Simulation summary

Calculations on Se4Te (Cc, #9) with r2SCAN+D4 yield a formation energy from the elements of 0.1 eV atom⁻¹. With r²SCAN, we obtain for AlSbY (P4/nmm, #129) a formation energy from the elements of -0.6 eV atom⁻¹. Calculations on Li3Ca3Nd3Mg17Zn3 (R3m) with r²SCAN yield a formation energy from the elements of -0.1 eV atom⁻¹. With r²SCAN, we obtain for AsPd3S3Se2 (P2_12_12_1, #19) a formation energy from the elements of -0.3 eV atom⁻¹.